DFT results

| formula | symmetry | system | method | remark | result |
|---|---|---|---|---|---|
| monoclinic HfO2 | P21/c | Al on Hf's site next to Al on Hf's site, net spin 0 μB at charge 0 and 1 μB at charge -1, in a metastable form at charge -1 | DD-r2SCAN | a lower electronic state was found; one charge is never the lowest (negative U); from an extrapolated curve; such barriers missed their lab check, and real ones can be far lower | classical activation energy for electron capture at charge 0, from the CC diagram 0.02 eV; Marcus barrier for electron capture in charge state 0 0.00 eV |
| zinc-blende SiGe | - | H in an interstitial position next to the Si vacancy, an ordered alloy, net spin 2 μB at charge -1 and 1 μB at charge -2 | DD-r2SCAN | the spin is unsure; from an extrapolated curve; such barriers missed their lab check, and real ones can be far lower | classical activation energy for electron capture at charge -1, from the CC diagram 0.02 eV; classical barrier to hole trapping by the defect in charge state -2, from configuration-coordinate curves 1.26 eV |
| α-Al2O3 | R-3c | Pt on Al's site, net spin 1 μB at charge 0 and 2 μB at charge -1 | HISS | from an extrapolated curve; such barriers missed their lab check, and real ones can be far lower | classical barrier to hole trapping by the defect in charge state -1, from configuration-coordinate curves 2.10 eV |
| ZnO | - | H in an interstitial position next to N incorporated on the O sublattice, net spin 1 μB at charge +3 and 0 μB at charge +2 | DD-r2SCAN | one charge is never the lowest (negative U); the pair isn't bound at some charges; from an extrapolated curve; such barriers missed their lab check, and real ones can be far lower | classical activation energy for electron capture at charge +3, from the CC diagram 0.27 eV |
| Si | - | Ga at a substitutional site next to Al at a substitutional site, net spin 1 μB at charge -1 and 0 μB at charge -2 | HSE | the pair isn't bound at some charges; such barriers missed their lab check, and real ones can be far lower | classical activation energy for electron capture at charge -1, from the CC diagram 0.00 eV; Marcus barrier for electron capture in charge state -1 0.00 eV; Eb (Marcus), hole capture, q = -2 0.69 eV |
| zinc-blende CdTe | F-43m | Cr on Cd's site, net spin 3 μB at charge +1 and 4 μB at charge 0 | DD-r2SCAN | from an extrapolated curve; such barriers missed their lab check, and real ones can be far lower | classical activation energy for electron capture at charge +1, from the CC diagram 1.97 eV; Marcus barrier for electron capture in charge state +1 2.18 eV; classical barrier to hole trapping by the defect in charge state 0, from configuration-coordinate curves 0.00 eV; Eb (Marcus), hole capture, q = 0 0.00 eV |
| HfZrO4 | Pc, monoclinic | O vacancy next to Y incorporated on the Zr sublattice, on the O site with 1 Hf + 2 Zr neighbours at a mean 2.11 Å, net spin 1 μB at charge 0 and 0 μB at charge -1, in a metastable form at charge -1 | HSE | the pair isn't bound at some charges; such barriers missed their lab check, and real ones can be far lower | classical activation energy for electron capture at charge 0, from the CC diagram 0.03 eV; Marcus barrier for electron capture in charge state 0 0.02 eV |
| rutile TiO2 | P42/mnm | Re on Ti's site, net spin 1 μB at charge +2 and 2 μB at charge +1, in a metastable form at charge +1 | r²SCAN | depends on the cell's size; from an extrapolated curve; such barriers missed their lab check, and real ones can be far lower | classical activation energy for electron capture at charge +2, from the CC diagram 0.00 eV; Marcus barrier for electron capture in charge state +2 0.00 eV |
| GaSb | - | Ga antisite on the Sb site, net spin 1 μB at charge -1 and 0 μB at charge -2 | HSE | depends on the cell's size; such barriers missed their lab check, and real ones can be far lower | classical activation energy for electron capture at charge -1, from the CC diagram 0.25 eV |
| hexagonal La2O3 | P-3m1, trigonal | C incorporated on the La sublattice, net spin 0 μB at charge +1 and 1 μB at charge 0 | HSE | one charge is never the lowest (negative U); from an extrapolated curve; such barriers missed their lab check, and real ones can be far lower | classical activation energy for electron capture at charge +1, from the CC diagram 0.08 eV; Marcus barrier for electron capture in charge state +1 0.08 eV |
| bixbyite In2O3 | Ia-3, cubic | H in an interstitial position next to Mo incorporated on the In sublattice, on the In site with 6 O neighbours at a mean 2.19 Å, net spin 1 μB at charge +3 and 2 μB at charge +2 | HISS | the pair isn't bound at some charges; the host also self-traps holes; from an extrapolated curve; such barriers missed their lab check, and real ones can be far lower | classical barrier to hole trapping by the defect in charge state +2, from configuration-coordinate curves 0.30 eV |
| GaN | - | N vacancy next to Mn incorporated on the Ga sublattice, net spin 4 μB at charge +3 and 3 μB at charge +2 | r²SCAN | the spin is unsure; one charge would lose its carrier to a band; such barriers missed their lab check, and real ones can be far lower | classical barrier to hole trapping by the defect in charge state +2, from configuration-coordinate curves 0.32 eV |
| monoclinic ZrO2 | P21/c | Ir on Zr's site, net spin 1 μB at charge -4 and 0 μB at charge -5 | DD-r2SCAN | it has rearranged away from the named sites; one charge is never the lowest (negative U); such barriers missed their lab check, and real ones can be far lower | classical activation energy for electron capture at charge -4, from the CC diagram 0.01 eV; Marcus barrier for electron capture in charge state -4 0.00 eV |
| tetragonal GeO2 | - | N incorporated on the O sublattice, net spin 1 μB at charge +2 and 0 μB at charge +1, in a metastable form at charge +2 | HISS | one charge is never the lowest (negative U); the carrier changes its orbital on the way; from an extrapolated curve; such barriers missed their lab check, and real ones can be far lower | classical barrier to hole trapping by the defect in charge state +1, from configuration-coordinate curves 0.08 eV |
| monoclinic InGaZnO4 | P2/m, monoclinic | Ga vacancy next to W incorporated on the In sublattice, with its cations ordered, on the In site with 6 O neighbours at a mean 2.19 Å, net spin 1 μB at charge +1 and 0 μB at charge 0, in a metastable form at charge +1 | HSE | the same atoms are lower as another defect; the carrier changes its orbital on the way; such barriers missed their lab check, and real ones can be far lower | classical activation energy for electron capture at charge +1, from the CC diagram 0.18 eV; Marcus barrier for electron capture in charge state +1 0.34 eV; Eb (Marcus), hole capture, q = 0 0.00 eV |
| β-Ga2O3 | C2/m, monoclinic | O vacancy next to Ti incorporated on the Ga sublattice, on the Ga site with 6 O neighbours at a mean 2.00 Å and the O site with 3 Ga neighbours at a mean 1.87 Å, net spin 0 μB at charge +1 and 1 μB at charge 0 | DD-r2SCAN | the pair isn't bound at some charges; the host also self-traps holes; such barriers missed their lab check, and real ones can be far lower | classical barrier to hole trapping by the defect in charge state 0, from configuration-coordinate curves 2.21 eV; Eb (Marcus), hole capture, q = 0 1.44 eV |
| α-quartz SiO2 | P3221, trigonal | Li in an interstitial position next to C incorporated on the O sublattice, net spin 0 μB at charge +3 and 1 μB at charge +2 | r²SCAN | the same atoms are lower as another defect; one charge is never the lowest (negative U); the pair isn't bound at some charges; an unsure charge correction; such barriers missed their lab check, and real ones can be far lower | classical barrier to hole trapping by the defect in charge state +2, from configuration-coordinate curves 0.12 eV; Eb (Marcus), hole capture, q = +2 0.12 eV |
| AlN | - | N vacancy next to Hf incorporated on the Al sublattice, net spin 1 μB at charge +1 and 2 μB at charge 0 | r²SCAN | such barriers missed their lab check, and real ones can be far lower | classical activation energy for electron capture at charge +1, from the CC diagram 0.78 eV; Marcus barrier for electron capture in charge state +1 0.72 eV; Eb (Marcus), hole capture, q = 0 1.44 eV |
| 4H-SiC | - | Zn incorporated on the Si sublattice, on the hexagonal site of Si, net spin 1 μB at charge -1 and 0 μB at charge -2 | HISS | such barriers missed their lab check, and real ones can be far lower | classical activation energy for electron capture at charge -1, from the CC diagram 1.06 eV; Marcus barrier for electron capture in charge state -1 1.44 eV; Eb (Marcus), hole capture, q = -2 0.56 eV |
| molybdenite (MoS2) | P63/mmc, hexagonal | Cl incorporated on the S sublattice, net spin 0 μB at charge +1 and 1 μB at charge 0 | DD-r2SCAN | such barriers missed their lab check, and real ones can be far lower | classical barrier to hole trapping by the defect in charge state 0, from configuration-coordinate curves 0.22 eV |
| GaAs | - | Mo in an interstitial position, net spin 2 μB at charge +2 and 1 μB at charge +1 | r²SCAN | from an extrapolated curve; such barriers missed their lab check, and real ones can be far lower | classical activation energy for electron capture at charge +2, from the CC diagram 0.63 eV; classical barrier to hole trapping by the defect in charge state +1, from configuration-coordinate curves 0.00 eV |
| MgO | - | O interstitial, net spin 0 μB at charge 0 and 1 μB at charge -1 | DD-r2SCAN | a lower electronic state was found; one charge is never the lowest (negative U); from an extrapolated curve; such barriers missed their lab check, and real ones can be far lower | classical activation energy for electron capture at charge 0, from the CC diagram 0.24 eV; Marcus barrier for electron capture in charge state 0 0.15 eV |
| cubic Y2O3 | Ia-3, cubic | Ge incorporated on the Y sublattice, on the Y site with 6 O neighbours at a mean 2.28 Å, net spin 0 μB at charge -1 and 1 μB at charge -2, in a metastable form at charge -1 | r²SCAN | one vibration describes it poorly; such barriers missed their lab check, and real ones can be far lower | classical activation energy for electron capture at charge -1, from the CC diagram 0.22 eV |